Computed values

Formula & Symmetry & System & Method & Remark & Result \\
\hline
fluorinated bixbyite In2O3(111), with 3.4 F per nm² & - & top In atom (originally bonded to 3 O and 3 F) carrying 3 tfac (the surface has 3 F fewer; tfac = trifluoroacetylacetonate), 1.78 nm² cell & r²SCAN+rVV10 & a state may be metastable & Bader charge of the In atom 2.06 e; total Bader charge of the ligands -2.16 e; outward displacement of the In atom 3.10 Å; length of the In atom's shortest bond to the surface 2.09 Å; number of the In atom's remaining bonds to the surface 1 \\
ordered AlSb$_{0.75}$As$_{0.25}$ & P$\bar{4}$3m & In incorporated on the Al sublattice, ordered phase of the alloy & r²SCAN+rVV10 & - & Bader charge of the In atom (defect charge 0) 0.59 e \\